Calculated properties

With DFT (r2SCAN), we obtain for polar orthorhombic (Pca21) Hf0.75Zr0.25O2 with Al on 6.25% of the cation sites and compensating vacancies on 1.56% of the O sites (stress-free, one quasi-random Hf23Zr7Al2O63 cell, single domain, axis 1 the long one and 3 along the polarization as counted from fluorite) (remark: not checked against measurements) an e33 of -1.20 C/m2, an e31 of -1.92 C/m2, an e32 of -1.49 C/m2, an e15 of -0.34 C/m2 and an e24 of 0.88 C/m2.
With DFT-PBEsol, we obtain for polar orthorhombic (Pca21) HfO2 with Ce on 12.5% of the cation sites ((001) film at -2% biaxial strain, one quasi-random Hf28Ce4O64 cell, single domain, axis 1 the long one and 3 along the polarization as counted from fluorite) (remark: not checked against measurements) an e33 of -0.82 C/m2, an e31 of -0.68 C/m2, an e32 of -1.28 C/m2, an e15 of 0.06 C/m2 and an e24 of 0.81 C/m2.
Calculations on wurtzite ZnO with 25% Na and 25% In on the cation sublattice (σ = 0, monodomain, single SQS configuration, Zn24Na12In12O48) with DFT (r2SCAN) (remark: not checked against measurements; functionals disagree widely) yield an e33 of 2.48 C/m2.
With DFT (LDA), we obtain for the polar Pca2₁ phase of HfO2 with 6.25 cat.% Ba and 12.5 cat.% Nb (cell and ions relaxed to zero stress, single Hf26Nb4Ba2O64 SQS cell, single-domain state, 1 along the long axis, 3 along P measured from the fluorite phase) (remark: not checked against measurements) an e33 of -1.41 C/m2, an e31 of -1.71 C/m2, an e32 of -1.88 C/m2, an e15 of -0.25 C/m2 and an e24 of 0.64 C/m2.